Simulation summary

formula & system & functional & remark & result \\
\hline
amorphous oxide with a metal composition of In:Ga:Zn = 2:1:2 & nearest metal to an H on metal at interstitial H (charge -1) & r2SCAN meta-GGA & such values missed their lab check; a learned potential made the glass; some sites include a lasting rearrangement of the glass; most sites probably have a lower form & average absolute value of e²qQ/h (C_Q) for ⁶⁷Zn at 9 such sites occupied by zinc 19.4 MHz; lowest absolute value of C_Q(⁶⁷Zn) across 9 Zn-occupied sites 9.9 MHz; maximum magnitude of the ⁶⁷Zn quadrupolar coupling constant C_Q over 9 sites where that atom is Zn 37.5 MHz; 1σ spread in the magnitude of C_Q(⁶⁷Zn) across 9 Zn sites 7.6 MHz \\
amorphous InGaZnO4 (cooled at 270 K/ps) & nearest metal to an H on metal at an O vacancy holding two H (charge 0) & HSE06 on r²SCAN geometries & such values missed their lab check; a learned potential made the glass; some sites include a lasting rearrangement of the glass & average absolute value of e²qQ/h (C_Q) for ⁶⁷Zn at 5 such sites occupied by zinc 20.2 MHz; lowest absolute value of C_Q(⁶⁷Zn) across 5 Zn-occupied sites 14.0 MHz; maximum magnitude of the ⁶⁷Zn quadrupolar coupling constant C_Q over 5 sites where that atom is Zn 24.1 MHz; 1σ spread in the magnitude of C_Q(⁶⁷Zn) across 5 Zn sites 3.9 MHz; arithmetic mean of the unsigned ⁷¹Ga quadrupole couplings C_Q (eQV_zz/h) at 8 such gallium sites 22.2 MHz; absolute ⁷¹Ga C_Q (lowest of 8 sites where that metal is Ga) 5.9 MHz \\